Simulation summary

Compound  Symmetry  Case  Method  Result
Al3Pt2  #164  ε_biax = +1.5% in the (0001) plane  GGA-PBEsol  electron-phonon resistivity at 300 K 6.6 μΩ-cm
GaAlN2  P3m1  +1% biaxial strain in the (11-20) plane  PBE+D3  average volume per atom 11.2 A^3/atom